According to r²SCAN, RhSi (space group P213) (B20 structure, in shear on (001) along [010], other stresses relaxed) has a small-strain shear modulus of 103 GPa.
At the r²SCAN level, Ag (space group Fm-3m) (in shear on (111) along [1-10], other stresses relaxed) shows a small-strain shear modulus of 18.4 GPa.
According to r²SCAN, AlSb (space group F4̄3m, #216) (in shear on (111) along [1-10], other stresses relaxed) has a small-strain shear modulus of 26.9 GPa.